Computed values

Pt5S4Se3Te3 (space group No. 156), neutral Te-on-Se antisite (site 1 of 3), supercell size: 45 atoms, reference: pure elements; r²SCAN (remark: doubtful: it includes the strain energy of another functional's geometry); defect formation energy 0.28 eV
W (tungsten), substitutional Li impurity, 1/32 substitution; optB88-vdW; density of states within about 0.4 eV of the Fermi level 0.454 states/eV per atom
potassium calcium bromide (K2CaBr4) (space group No. 12), (100) slab, 18.3 Å slab; GAM (remark: doubtful: it includes the strain energy of another functional's geometry); surface energy 0.16 J/m²
intermetallic Ta10Nb, slab cut parallel to the (001) plane, film thickness ~7 Å, {510}-oriented with respect to the parent cubic axes, V in place of the outermost Ta; HSE; density of states within about 0.2 eV of the Fermi level 0.723 states/eV per atom
tantalum tungsten molybdenum nitride (Ta2W5MoN8) (space group No. 1), Cl replacing N (site 8 of 8), 1/16 substitution; r²SCAN; substitution energy 4.91 eV
Rb2AgAsS4 (space group No. 2), Se replacing S (site 3 of 4), 1/16 substitution; TASK; computed widest gap near the Fermi level 2.387 eV; computed gap between filled and empty levels 2.387 eV
titanium gallium oxide (Ti3GaO) (space group No. 63); r²SCAN; volume 13.5 Å³ per atom
Y3IrNi2Al3 (space group P-62m), (10-10) surface, 18.1 Å film; BLYP (remark: doubtful: it includes the strain energy of another functional's geometry); surface energy 1.27 J/m²
Rb2SiH5F (space group No. 107); GGA-PBEsol; computed smallest direct gap 3.089 eV
CdZnSSe (space group P3m1), neutral Se vacancy (site 1 of 4), 48-atom cell, from the pure elements; PET-OMat-S (machine-learned potential); defect formation energy 1.99 eV
Cs2CeCl6 (cesium hexachlorocerate(IV)) (space group No. 164), (0001) slab, 18.0 Å slab; PBEsol+U (remark: doubtful: it includes the strain energy of another functional's geometry); surface energy 0.05 J/m²
Co3PdNi2 (space group P4/mmm), (101) surface, 9.8 Å film; HSE (remark: doubtful: it includes the strain energy of another functional's geometry); surface energy 1.49 J/m²
palladium nickel boride (PdNi2B) (space group No. 63), (010) slab, 8.3 Å slab; DFT-LDA; work function 5.16 eV
intermetallic Mg2RuGa3 (space group No. 166), Al replacing Ga, 1/12 substitution; HSE; substitution energy -0.09 eV
nickel gallium silicide (Ni5Ga2Si) (space group No. 139), (100) slab, 7.3 Å slab; r²SCAN; density of states within about 0.2 eV of the Fermi level 0.702 states/eV per atom
Mg2SSe (space group Pmmn), (100) surface, 5.6 Å film; HSE06@PBE; computed band gap 1.38 eV
Na2CN2 (disodium cyanamide) (space group No. 12); PET-MAD-S 1.6 (machine-learned potential); volume 12.8 Å³ per atom
Rb2NaLiCu2As2 (space group No. 6); DFT-LDA; volume 24.3 Å³ per atom
SrAl2O4 (strontium aluminate) (space group No. 5); r²SCAN; shear modulus (Hill average) 47.19 GPa; Young's modulus (Hill average) 119.6 GPa; Poisson's ratio (Hill average) 0.268; longitudinal speed of sound in a polycrystal 6.490 km/s; transverse speed of sound in a polycrystal 3.656 km/s; elastic Debye temperature 504.7 K
Nb3WCN3 (space group No. 156), (11-20) slab, 5.9 Å slab; HSE12s; computed band gap 0.00 eV
Ga2Al3PAs4 (space group No. 160); HSE; computed smallest direct gap 1.960 eV
copper manganese germanide (CuMn2Ge2) (space group No. 51), neutral interstitial C atom, calculated in a cell of 30 atoms; r²SCAN; density of states within about 0.4 eV of the Fermi level 0.459 states/eV per atom; spin polarisation near the Fermi level 1.47 %; net spin moment of the cell 30.22 μB; largest spin moment on one atom 3.143 μB
β-lithium aluminum hydride; HSE; lattice constant a 4.552 Å; lattice constant c 10.20 Å; density 1.193 g/cm³; mean distance to the nearest neighbour 1.706 Å; shortest distance between two atoms 1.638 Å [observed: LiAlH4 (P21/c): density 0.92 g/cm³]
In4Ga2Te3Se3 (space group No. 156), neutral vacancy on the Se sublattice (site 3 of 3), supercell size: 36 atoms, reference: pure elements; DFT-LDA (remark: doubtful: it includes the strain energy of another functional's geometry); defect formation energy 2.67 eV